First-principles data

Q: What does HISS give for the (110) surface of MgRuNiGa (F-43m) (10.5 Å film)?
A: The work function is 4.27 eV.

Q: What does HISS give for a (11-20)-oriented surface of rhombohedral MgB (R-3m, #166) (thickness t = 4.7 Å)?
A: The work function is 3.87 eV.

Task: estimate the DFT (PBEsol) result for a (100)-oriented surface of monoclinic SrCa4Ag2 (P21/m, #11) (thickness t = 7.7 Å).
Answer: work function 3.05 eV

Task: estimate the HSE06 hybrid DFT result for the (110) surface of Ge3Se4 (C2/m) (14.3 Å film).
Answer: work function 5.17 eV

Q: What does r2SCAN+SOC give for the (110) surface of Pd3AuZn4 (P4/mmm) (10.2 Å film)?
A: The work function is 4.62 eV.

Task: estimate the DFT (PBEsol) result for a neutral Se vacancy in a sheet of Sn3S4Se2 (36-atom cell) (remark: doubtful).
Answer: work function 4.88 eV

Task: estimate the DFT (PBEsol) result for a (101)-oriented surface of tetragonal CsCo2S2 (I4/mmm, #139) (thickness t = 3.6 Å).
Answer: work function 4.05 eV

Task: estimate the r2SCAN meta-GGA result for a (110)-oriented surface of tetragonal Mo4Cr5 (I4/mmm, #139) (thickness t = 18.9 Å).
Answer: work function 4.70 eV

Task: estimate the HSE06 hybrid DFT result for a (100)-oriented surface of orthorhombic YPd3Au4 (Immm, #71) (thickness t = 4.0 Å).
Answer: work function 4.36 eV

Task: estimate the HSE06 hybrid DFT result for a (010)-oriented surface of monoclinic SrAu2Sn2 (P21/m, #11) (thickness t = 9.2 Å) (remark: doubtful: the cells may differ in a second way, such as a distortion that only some of them made, so their differences needn't come from the stated change).
Answer: work function 3.91 eV

Task: estimate the r2SCAN meta-GGA result for the (100) surface of Cu5Zn2Al (I4/mmm) (7.4 Å film).
Answer: work function 4.41 eV

Q: What does HSE12s give for a (100)-oriented surface of tetragonal FeCoGa (I4mm, #107) (thickness t = 5.7 Å) (remark: doubtful)?
A: The work function is 4.09 eV.